Formula	Space group	Case	Theory	Remark	CBM effective mass [mₑ]
Ca₄BiTe₂Br	Cmme, #67	-	GGA-PBEsol	doubtful: the gap is so narrow that the bands may be inverted	0.22
Pb₂MgSe₃	Immm, #71	(001)-plane biaxial strain: +1%	r²SCAN	-	0.22
Cs2YScTe4	P-3m1	-	rSCAN	-	0.64
ScSiGeTaO₈	I4̄m2, #119	(001)-plane biaxial strain: +2.4%	r2SCAN+rVV10	doubtful	2.38
Mg3Hg2S4Se	I-4m2	-	revTPSS	-	0.17
C₆H₁₂Te₂	P1̄, #2	-	r2SCAN+D3(BJ)	-	1.76
Rb₄Mg₂SnSi	Amm2, #38	-	HSE	-	0.13
WS2	P-6m2	+0.75% biaxial strain in the (0001) plane	r2SCAN+D3(BJ)	doubtful	0.43
La₃Y₂LuO₉	P3m1, #156	-	GGA-PBEsol	-	2.06
AgCuAl2S4	I-42m	+1.5% biaxial strain in the (001) plane	GGA-PBEsol	-	0.21
Ba2GeO2S2	P21/m	-	r²SCAN	-	0.60
CaGa₂Se₂Te₂	Cccm, #66	-	AM05	-	0.34
TiSOCl₆	P1̄, #2	(001)-plane biaxial strain: -2%	SOGGA11	doubtful	3.34
K3Na2AuO2Te	P-4m2	-	r2SCAN+D4	-	1.02
Ac₂HfN₂S₂	I4/mmm, #139	uniaxial [001] strain of +3%, laterally clamped	GGA-PBEsol	-	0.41
CdZn₃Se₃Te	R3m, #160	-	SOGGA	-	0.07
YNbSe₄	I4₁/a, #88	-	GGA-PBEsol	-	1.05
BaSr2MgSb2O	I4mm	-	GGA-PBEsol	-	0.12
TlMnF3	Pm-3m	-1% uniaxial strain along [001]	GGA-PBEsol	doubtful	0.47
paratellurite (TeO₂)	-	(001)-plane biaxial strain: +1%	SCAN+rVV10	-	0.92
Hf₂ZrGeO₈	P4̄2m, #111	-	r²SCAN	-	1.65
Al₆Te₂Se₃S	P3m1, #156	-	TM	-	0.48
PbCdSe2	I-42d	-	GGA-PBEsol	-	0.47
Sc₂Se₂Te	Immm, #71	under biaxial strain of +1% in the (001) plane, other dimensions fixed	mBJ	-	0.85